DFT results

With r2SCAN on HSE06 geometries, we obtain for Zr-site Ge adjacent to Zr-site Ti in baddeleyite (zirconia) (charge +1, spin 1/2, about C1 symmetry, nucleus: Zr with 7 O at 2.02 to 2.32 Å, 2.23 Å from the atom with the most spin) (remark: a lower, rearranged state exists) a quadrupole coupling eQVzz/h of ⁹¹Zr of -29.3 MHz and a net spin on the atom (in its Voronoi cell) of -0.007 electrons.